Within HSE06 on r2SCAN geometries, an In atom (neighbours O at 2.02, 2.04, 2.24, 2.26 and 2.37 Å; nearest metal Ga at 2.91 Å; 2.26 Å from the defect) at an O vacancy (charge +1; the missing O was bonded to 2 In and 2 Zn; nearest metals Zn at 1.9 Å, In at 2.2 Å, In at 2.3 Å, Zn at 2.5 Å and Zn at 3.2 Å) in amorphous InGaZnO₄ quenched at 270 K/ps (remark: a learned potential made the glass; this form is never the stable one in HSE06) is found to have an atomic s spin population ρs in the PAW sphere of 0.012 electrons, a p-projected spin density integrated over the atomic PAW sphere of 0.010 electrons and a d component of the site-projected spin magnetisation (PAW sphere) of 0.007 electrons.